Within PET-MAD-S 1.6 (machine-learned potential), a sheet of Nb3SnS8 (remark: doubtful: the cell and its end members may not have kept one structure) is found to have a ΔE_mix vs. isostructural 2D SnS2 and 2D NbS2 of 60.53 meV atom⁻¹. Within DFT (PBE), an atomically thin sheet of NbSnS4 (remark: doubtful: the cell and its end members may not have kept one structure) is found to have a ΔE_mix vs. isostructural 2D SnS2 and 2D NbS2 of 56.22 meV atom⁻¹.